tetragonal Cu₂ZnHfTe₄ (space group P4̄2m, #111) by r2SCAN+D4 → calculated density 6.48 g/cc, energy relative to the most stable decomposition products 214 meV/atom
rhombohedral NdOF (space group R3̄m, #166) by DFT-r2SCAN → calculated density 6.65 g/cc, energy relative to the most stable decomposition products -55 meV/atom; vs lab value: NdOF (phase not stated): density 6.69 g/cm³